Computed values

Se6Sn2Zr in R-3, no. 148, 2D form, 1-layer by r2SCAN+D3(BJ) → calculated smallest direct gap 0.923 eV
PtSi, (110) film, about 8 Å thick, with Ge for the outermost Si by DFT (r2SCAN) → density of states within about 0.2 eV of the Fermi level 0.422 states/eV per atom
Ge2Ni3Zr in P63/mmc, no. 194 by HSEsol → density of states within about 0.4 eV of the Fermi level 0.433 states/eV per atom
BaAu4As2 in C2/m by OFR2 (remark: doubtful: it includes the strain energy of another functional's geometry) → formation energy -0.34 eV per atom